- Er4YAl15 (R-3m): r²SCAN volume 18.8 Å³/atom
- NaMg(HCO2)3 (P2_13, #198): r²SCAN enthalpy of formation -1.42 eV per atom
- Ti6RuPb2 (P-62m, #189): r²SCAN mass density 8.00 g/cm3, formation energy ΔEcp relative to the most competing phases 97 meV per atom, cohesive energy per atom 4.65 eV per atom, total density of states (TDOS) at EF 1.06 per eV per atom
- BaPd2P2 (P4/mmm, #123): PBEsol volume 19.9 Å³/atom